Computed values

InGaZnO4 (indium gallium zinc oxide) (space group P2/m), P-for-O substitution (P_O), cation-ordered cell, O site with 3 In + 1 Zn neighbours and average bond length 2.12 Å, M = 1 μB at charge +4, M = 0 μB at charge +3 by DD-r²SCAN (remark: it has rearranged away from the named sites; one charge is never the lowest (negative U); an unsure charge correction; one vibration describes it poorly; such values missed their lab check) -> Huang Rhys factor (charge +4, from the geometry of charge +3) 58, effective phonon energy (charge +4, along the +4/+3 configuration coordinate) 20 meV, Huang Rhys factor (charge +3, from the geometry of charge +4) 45, effective phonon energy (charge +3, along the +4/+3 configuration coordinate) 20 meV, emission width at 0 K (electron capture at charge +4) 0.33 eV, emission width at 0 K (hole capture at charge +3) 0.41 eV
alpha-quartz O2Si, Ir-for-Si substitution (Ir_Si), charge +2, spin 1/2, about C2 symmetry, nucleus: O with 2 Si at 1.58 to 1.63 Å, 3.89 Å from the atom with the most spin, mean of 2 alike by DD-PBE0 on HSE06 geometries -> isotropic ¹⁷O hyperfine coupling a -0.23 MHz, axial ¹⁷O hyperfine coupling b (A∥ = a + 2b) -0.78 MHz, quadrupole coupling eQVzz/h of ¹⁷O -5.65 MHz, net spin on the atom (in its Voronoi cell) 0.003 electrons
CH2 on 1 ML fcc-site H preadsorbed on Ru(0001), molecularly adsorbed at 0.99 per nm² by rev-vdW-DF2 (remark: not checked against measurements; a bond of the surface opens) -> adsorption energy (negative if bound) -4.05 eV
Si(111), with one OH on each top Si atom, O atom (in ClMoO2; bonded to Mo; accepting an H bond from O; one of 2 alike) of the adsorbed product of the step O-H* + MoO2Cl2 → O-MoO2Cl* + HCl, coverage 0.87 per nm² by r²SCAN on r²SCAN+rVV10 geometries (remark: an idealized termination; the product may have lower forms; less sure, as electrons probably drifted into a level that the hole pulls down) -> Bader charge of O (with the core hole, counting its charge) -0.57 e, adsorbate's gain of Bader electrons with the core hole (which overstates the charge transfer) 0.54
M-phase (P21/c) HfO2 (100) film with 12 layers of metal ions and vacuum on both sides, pristine surface by r²SCAN+rVV10 (remark: not checked against measurements) -> spacing between cation layers 1 and 2 (counted from the surface, mean of both faces) 2.189 Å, spacing between cation layers 2 and 3 (counted from the surface, mean of both faces) 2.786 Å, spacing between cation layers 3 and 4 (counted from the surface, mean of both faces) 2.237 Å, spacing between cation layers 4 and 5 (counted from the surface, mean of both faces) 2.782 Å, spacing between cation layers 5 and 6 (counted from the surface, mean of both faces) 2.239 Å, spacing between cation layers 6 and 7 (counted from the surface, mean of both faces) 2.781 Å